Calculated properties

PBE+D3(BJ) gives F2Ge (space group Pnma) (+1.5% biaxial strain in the (001) plane, other dimensions held) an elastic strain energy of 0.324 meV/atom and a mean in-plane normal stress in the tension-positive convention of 0.606 GPa.